Simulation summary

hydroxylated α-cristobalite SiO2(101) (single silanols, 4.9 OH/nm²), band of the O-H stretch of OH bonded to Hf (the higher in wavenumber of 2 such; one mode per cell) at the reacting site after the step Hf-O-H* + SiH(NMe2)3 → Hf-O-SiH(NMe2)2* + HNMe2 (earlier: HfCl4 binds at O-H and loses Cl as HCl, then H2O replaces the grafted group's Cl with OH, releasing HCl (three times)), A_cell = 1.6 nm² by rev-vdW-DF2 (remark: the product may have lower forms) => d_avg of the bonds involved in the stretching mode 0.967 angstrom